Cl* on Rh(211) with 23.4 pre-adsorbed Si* per nm², supercell area of 1.07 nm² by rev-vdW-DF2 (remark: this method missed its lab check on clean surfaces; the surface itself rearranges; the layer rearranges into a lower form than its reference; an adsorbed state may be short-lived; the layer has a lower arrangement that the search missed) → adsorption energy E_ads (negative = bound) -3.35 eV, adsorption energy penalty vs. the clean surface (positive = weaker binding) 0.53 eV
NbCl5 adsorbed on β-Si3N4(0001) with 6.0 NH2 and 6.0 NH per nm², coverage 0.67 per nm², intact by r2SCAN+rVV10 → shortest adsorbate–surface Nb–N distance 2.34 Å, smallest H-acceptor separation among surface-donated N-H···Cl hydrogen bonds 2.38 Å, largest Δr(Nb–Cl) upon adsorption 0.076 Å
gas-phase oxidative addition Ru(C2H5)Cp(CO) + HI → RuH(C2H5)CpI(CO) by ωB97M-V//ωB97X-D3(BJ) → Eckart tunnelling correction κ for the highest-energy TS at 100 °C 1.4, Eckart tunnelling correction κ for the highest-energy TS at 200 °C 1.2, Eckart tunnelling correction κ for the highest-energy TS at 300 °C 1.2, Eckart tunnelling correction κ for the highest-energy TS at 400 °C 1.1
palladium(II) bromide in C2/c by rev-vdW-DF2 (remark: not checked against measurements; counts from a falsely ferromagnetic state of an element; has imaginary modes) → harmonic formation free energy at 200 °C relative to solid Pd and gaseous Br2 at 1 bar -0.236 eV atom⁻¹, harmonic formation free energy at 300 °C relative to solid Pd and gaseous Br2 at 1 bar -0.185 eV atom⁻¹, harmonic formation free energy at 400 °C relative to solid Pd and gaseous Br2 at 1 bar -0.135 eV atom⁻¹
cobalt in P63/mmc, freestanding NW (wire axis ∥ [0001], D = 1.05 nm), 33-atom repeat unit, axial transport at 300 K, atomic-sphere projection by DFT (PBEsol) (remark: a lower magnetic state may have been missed; the k-mesh may miscount a channel) → ballistic conductance projected onto the under-coordinated atoms, normalised to the total 69.0 %
an O vacancy with added NH near the interface of amorphous HfO2 on amorphous In2O3, 1.3 Å into the amorphous In2O3 from interface 1 by r2SCAN meta-GGA (remark: one site in one model; the glass itself may hold the carrier; the passivant doesn't stay bonded at the defect; includes a wider rearrangement of the stack; the same calculation in HSE06 missed its lab check) → E_t − E_v (+4/0), a-In2O3 1.03 eV
originally adsorbate-free Ge(100) with buckled dimer rows in p(2×2) order, with 4.7 HF nm⁻² added by adsorption, removal of one surface atom as GeF(g), 1.28 nm² supercell by HSE06//r2SCAN+rVV10 (remark: not checked against measurements; a rebuilt layer, which a real surface needn't reach; an upper bound) → removal energy at the easiest site found, with any ligands taken from the surface 4.90 eV
asymmetric 43.2° grain boundary (5 -8 4)/(-10 -2 1) (Σ35) in CsCl-type IrAl by DFT (PBEsol) (remark: not checked against measurements) → excess energy of the grain boundary per unit area 1.56 J m-2